First-principles data

DFT-PBE gives Sn substituting for In in Sc3InN4 (Cmmm) (1 in 4) (remark: doubtful: it includes the strain energy of another functional's geometry) a substitution energy E_sub of 0.9 eV.

PBE+D3(BJ) predicts that Cr substituting for Mo in TaMoS4 (P-6m2) (under +1% of biaxial strain in the (0001) plane, 1 in 4) (remark: doubtful) has a substitution energy E_sub of 1.0 eV.

PBE+D3(BJ) predicts that Zn_Cd in CdCl₂ (C2/m) (substitution level 1/12) has a substitution energy E_sub of 0.1 eV.

DFT-PBEsol predicts that Si_Sb in famatinite Cu₃SbS₄ (I4̄2m) (substitution level 1/4) has a substitution energy E_sub of -1.7 eV.

DFT-PBE predicts that Br substituting for Cl in Sn2SbCl (R-3m) (1 in 7) has a substitution energy E_sub of 0.2 eV.

PET-OMat-S (machine-learned potential) gives Ta substituting for Hf in HfNi3 (P63/mmc) (1 in 6) a substitution energy E_sub of 0.6 eV.

DFT-r2SCAN predicts that Cd_Zn in cubic perovskite KZnF₃ (Pm3̄m) (substitution level 1/8) has a substitution energy E_sub of 0.9 eV.

DFT-PBEsol predicts that Ga_Si in NiSiAs (F4̄3m) (substitution level 1/8) has a substitution energy E_sub of -0.3 eV.